DFT results

With GGA-PBEsol, we obtain for a substitutional mercury impurity at the gold site in orthorhombic Au1 Rb1 Se1 in Cmcm, no. 63 (1 in 8) a total magnetic moment per cell of 1 Bohr magnetons and a largest local magnetic moment (spin contribution) of 0.198 Bohr magnetons.

Calculations on a substitutional iron impurity at the cadmium site in chalcopyrite CdSiAs$_{2}$ (1 in 8) with PBEsol+SOC yield a total magnetic moment per cell of 3.996 Bohr magnetons, a largest local magnetic moment (spin contribution) of 3.120 Bohr magnetons and a maximum absolute site-resolved orbital moment m$_{orb}$ of 0.060 Bohr magnetons.

Calculations on a substitutional silicon impurity at the phosphorus site in monoclinic Ca1 H1 K3 O8 P2 in C2/m, no. 12 (1 in 8) with r²SCAN yield a total magnetic moment per cell of 1 Bohr magnetons and a largest local magnetic moment (spin contribution) of 0.245 Bohr magnetons.

With LDA, we obtain for a substitutional tellurium impurity at the iodine site in triclinic Br2 Hf1 I2 in P$\bar{1}$, no. 2 (1 in 12) a total magnetic moment per cell of 0.999 Bohr magnetons and a largest local magnetic moment (spin contribution) of 0.354 Bohr magnetons.